compound, space group, method, K_0 [GPa]
Y4Bi2Sb, "I-42d, #122", r²SCAN+rVV10, 65
SrBiMnFeO6, R3, r²SCAN+U, 155
Sr2CuRuO6, Cm, r²SCAN, 147
TiRh4Pt4, "Cm, #8", r²SCAN, 265